DFT results

amorphous oxide of Ga and Zn in the atomic ratio 1:2, O atom (bonded to 1 Ga and 3 Zn; 2.62 Å from the defect) at an O vacancy holding one H (charge -1; as H on metal; the missing O was bonded to 1 Ga and 2 Zn; nearest metals Zn at 1.5 Å, Ga at 1.6 Å, Zn at 1.9 Å, Ga at 3.2 Å and Zn at 3.2 Å) / DFT (r2SCAN) (remark: such values missed their lab check; a learned potential made the glass; metals trap two of the electrons, and in HSE06 such forms are almost never as stable as charge +1) / C_Q(¹⁷O): -2.19 MHz / electric-field-gradient (EFG) asymmetry η: 0.42
bare MgO(100), etch step CF4(g) → CF3 (on 1 Mg and 1 O) + F (on 1 Mg), with the surface's Mg-O parted (CF4 breaking its C-F bond), 1.41 nm² cell / r2SCAN+rVV10 / outward supercell dipole with surface-bound products minus that of the starting surface: -0.83 e Å
wurtzite-structure GaN containing 8.33 at.% zinc and 8.33 at.% hafnium relative to total cations, (0001) film at -2% biaxial strain, one quasi-random Ga40Zn4Hf4N48 cell, lowest unconstrained path found for polarization reversal in 48 formula units / DFT (r2SCAN) (remark: not checked against measurements) / switching barrier Eb: 108.7 meV per formula unit
InP, O_{P}–S_{P} pair, charge +1, spin 1/2, about Cs symmetry / hybrid DFT (HSE06) (remark: this charge is never the stable one) / total net spin on indium atoms: 0.48 electrons / total net spin on oxygen atoms: 0.10 electrons / total net spin on phosphorus atoms: 0.39 electrons / total net spin on sulfur atoms: 0.03 electrons